DFT results

Sb2SiO5 (Cmc2_1), (130) surface
functional: r2SCAN
surface energy per unit area: 0.06 J m⁻²

BiSr4Se2I (I4/mmm), (101) surface
functional: r2SCAN
surface energy per unit area: 0.42 J m⁻²

V3Ge2C2 (R-3m), (0001) surface
functional: r2SCAN
surface energy per unit area: 0.77 J m⁻²

calcium cadmium oxide CaCdO2 (I4_1/amd), (100) surface
functional: r2SCAN
surface energy per unit area: 0.76 J m⁻²

Ba4InN2 (C2/m), (001) surface
functional: r2SCAN+rVV10
remark: perhaps lowered by a distortion
surface energy per unit area: 0.36 J m⁻²

Hg10GeTcSe4S8 (P1), (1-10) surface
functional: r2SCAN+rVV10
surface energy per unit area: 0.33 J m⁻²

In23MnAs8Se23Br (Cm), (001) surface
functional: r2SCAN+rVV10
remark: may be polar
surface energy per unit area: 0.58 J m⁻²

cadmium zinc beryllium sulfide Cd3ZnBe2S6 (I-42d), (106) surface
functional: r2SCAN+rVV10
surface energy per unit area: 0.65 J m⁻²

AlRb2BO4 (F-43m), (110) surface
functional: r2SCAN
surface energy per unit area: 0.22 J m⁻²

intermetallic Sc2ZrWRu4 (R-3m), (01-12) surface
functional: r2SCAN
surface energy per unit area: 2.53 J m⁻²

intermetallic VW (Imma), (015) surface
functional: r2SCAN
surface energy per unit area: 3.47 J m⁻²

intermetallic CoBe12 (I4/mmm), (100) surface, without spin polarization
functional: r2SCAN
surface energy per unit area: 1.81 J m⁻²